Simulation summary

When Zn4S2SeTe (#82) is calculated with v2-sregTM, the theoretical VBM–CBM gap is 1.77 eV. When Sn3ZnSe4 (#38) is calculated with optB86b-vdW, the theoretical VBM–CBM gap is 0.00 eV.